{"formula": "MgHg2Zn2Te5", "sg": "R3m", "xc": "PET-OMAD-S (machine-learned potential)", "stiffness matrix element C44 [GPa]": 11.81, "Poisson's ratio (Voigt–Reuss–Hill average)": 0.349, "longitudinal acoustic velocity (polycrystalline average) [km/s]": 3.086, "isotropic aggregate V_S [km/s]": 1.486, "elastic Debye temperature θ_D [K]": 157.2}
{"formula": "TaRhZn2", "sg": "Cmm2", "xc": "PET-MAD-S 1.6 (machine-learned potential)", "remark": "doubtful: it relaxed to a cell whose proportions differ from the given one's by over 8%", "stiffness matrix element C44 [GPa]": 95.66, "Poisson's ratio (Voigt–Reuss–Hill average)": 0.305, "longitudinal acoustic velocity (polycrystalline average) [km/s]": 4.325, "isotropic aggregate V_S [km/s]": 2.292, "elastic Debye temperature θ_D [K]": 310.7}
{"formula": "CaLaS2", "sg": "P4/mmm", "xc": "SevenNet-l3i5 (machine-learned potential)", "stiffness matrix element C44 [GPa]": 16.40, "Poisson's ratio (Voigt–Reuss–Hill average)": 0.314, "longitudinal acoustic velocity (polycrystalline average) [km/s]": 5.010, "isotropic aggregate V_S [km/s]": 2.611, "elastic Debye temperature θ_D [K]": 298.9}
{"formula": "Mg5S4Te", "sg": "I4/m", "xc": "PET-OMAD-S (machine-learned potential)", "stiffness matrix element C44 [GPa]": 42.55, "highest Γ-point phonon frequency of the simulation cell [cm-1]": 337.8, "Poisson's ratio (Voigt–Reuss–Hill average)": 0.223, "longitudinal acoustic velocity (polycrystalline average) [km/s]": 6.149, "isotropic aggregate V_S [km/s]": 3.672, "elastic Debye temperature θ_D [K]": 452.7}
{"formula": "Ta2Mo", "sg": "P-3m1", "xc": "MACE-MPA-0 (machine-learned potential)", "stiffness matrix element C44 [GPa]": 83.06, "Poisson's ratio (Voigt–Reuss–Hill average)": 0.389, "longitudinal acoustic velocity (polycrystalline average) [km/s]": 4.681, "isotropic aggregate V_S [km/s]": 1.996, "elastic Debye temperature θ_D [K]": 259.9}
{"formula": "CaTl2PbBr6", "sg": "R3", "xc": "SevenNet-0 (machine-learned potential)", "stiffness matrix element C44 [GPa]": 7.63, "highest Γ-point phonon frequency of the simulation cell [cm-1]": 160.3, "Poisson's ratio (Voigt–Reuss–Hill average)": 0.370, "longitudinal acoustic velocity (polycrystalline average) [km/s]": 2.295, "isotropic aggregate V_S [km/s]": 1.043, "elastic Debye temperature θ_D [K]": 103.9}
{"formula": "SrYAu2Zn2", "sg": "P-3m1", "xc": "PET-OMAD-S (machine-learned potential)", "stiffness matrix element C44 [GPa]": 17.17, "Poisson's ratio (Voigt–Reuss–Hill average)": 0.340, "longitudinal acoustic velocity (polycrystalline average) [km/s]": 3.186, "isotropic aggregate V_S [km/s]": 1.567, "elastic Debye temperature θ_D [K]": 186.4}
{"formula": "MgSn2As2", "sg": "R-3m", "xc": "MACE-MPA-0 (machine-learned potential)", "stiffness matrix element C44 [GPa]": 22.07, "Poisson's ratio (Voigt–Reuss–Hill average)": 0.288, "longitudinal acoustic velocity (polycrystalline average) [km/s]": 3.472, "isotropic aggregate V_S [km/s]": 1.893, "elastic Debye temperature θ_D [K]": 216.2}